r2SCAN+rVV10 predicts that the reaction BuSH → SBu* + H* (by S-H scission; BuSH = butanethiol) on bare Pt(111) surface (supercell area of 1.07 nm²) (remark: its electronic state is in doubt) has a Bader partial charge on the reacting Pt atom in the transition-state structure of 0.04 e, a Bader partial charge on the reacting S atom in the transition-state structure of -0.03 e and a Bader partial charge on the reacting H atom in the transition-state structure of 0.10 e.